DFT results

According to rev-vdW-DF2, CH3N(CH3)CHCH(CH3)O adsorbed on Si-terminated NiSi2(111) (remark: this method missed its lab check) has a formation energy (gas-phase reference states: CH4, H2O, NH3, H2) of 3.52 eV.

At the r2SCAN level, an O atom (bonded to 3 In and 1 Zn; 3.14 Å from the defect) at interstitial H (charge +1; as a hydroxyl; nearest metals In at 2.5 Å, In at 2.6 Å, Zn at 2.8 Å, In at 3.1 Å and Ga at 3.3 Å) in amorphous 10:1:1 indium-gallium-zinc oxide (remark: not checked against measurements; a learned potential made the glass; without the cell's charged background, about 0.2 eV higher per unit of positive charge; with the core hole its sign may differ) shows an initial-state ΔBE(O 1s) vs. the O mean in the defect-free film of 0.48 eV and an initial-state O 1s core-level binding energy shift relative to the same atom in the defect-free structure of 0.11 eV.

According to rev-vdW-DF2 on r2SCAN+rVV10 geometries, the reaction Si-C + NH3 → Si-NH2 + H-C of one molecule with one Si-C bond in organosilicate glass (SiCOH) with CH2 as a quarter of its bridges (modelled as Si32C16O48H32) (at the bond with the lowest transition state found) (remark: barely checked against measurements; the glass is a bond-switching model; probably about 0.2 eV too low, to judge by coupled cluster on molecules) has a ΔE‡ relative to the molecule's lowest minimum beside the bond of 0.73 eV.

At the r2SCAN+rVV10 level, N/Cu(111) with 18.2 N atoms nm⁻² adsorbed on the originally clean surface (0.66 nm^2 surface supercell) (remark: a rebuilt layer, which a real surface needn't reach) shows a number of cleaved back bonds in the supercell of 66.

According to transition-state theory on rev-vdW-DF2//r2SCAN+rVV10, the reaction SiH4(g) + Cl* → H* + SiH3Cl(g) (exchange with a surface group; the two bonds swap partners) at a surface Si atom on chlorine-passivated silicon (001) 2×1 surface at −1.5% strain parallel to the surface (periodic surface cell, 2.29 nm²) (remark: not checked against measurements) has a log10 of the gas-surface reaction rate in s⁻¹ per free site at a reactant gas pressure of 1 Torr and 400 °C of -8.2, a log10 of the gas-surface reaction rate in s⁻¹ per free site at a reactant gas pressure of 1 Torr and 600 °C of -5.6, a log10 of the gas-surface reaction rate in s⁻¹ per free site at a reactant gas pressure of 1 Torr and 800 °C of -3.9 and a log10 of the gas-surface reaction rate in s⁻¹ per free site at a reactant gas pressure of 1 Torr and 1000 °C of -2.8.

At the PBE0-D3(BJ)//ωB97X-D3(BJ) level, the polar dissociation CF3SF5 + e⁻ → F⁻ + SF4CF3⁺ (weakly associated fragments) + e⁻ in the gas phase (parent molecule: trifluoromethylsulfur pentafluoride) (remark: not checked against measurements) shows a reaction threshold energy from thermochemistry at 0 K of 7.80 eV.

According to rev-vdW-DF2//r2SCAN+rVV10, the reaction Mo(CO)6 → Mo(CO)5* + CO* at a full inhibitor layer of 2,2,6,6-tetramethyl-3,5-heptanedione (enol) (bound by Hthd → C11H19O2* + ½ H2; 1.3 per nm²) on bare W(110) (1.48 nm² cell) (remark: not checked against measurements; from a constrained structure, not a true saddle; the top may be a constrained point on the way into the layer) has a transition-state energy referenced to the reactants at infinite separation of 0.93 eV and an inhibitor-induced shift in transition-state energy (inhibited minus uninhibited surface, each at its best site) of 5.78 eV.

At the ωB97M-V/SMD//B3LYP-D4 with no outer waters and a literature proton hydration energy level, the aqueous equilibrium [Ir(OH)3(H2O)3]⁺ ⇌ [Ir(OH)4(H2O)2] + H⁺ (remark: this method missed its lab check; the method's mean absolute error on like measurements is 4.1 log units) shows an acid dissociation exponent at 25 °C of -0.9 and a ΔG°_rxn(25 °C) of -4.9 kJ mol⁻¹.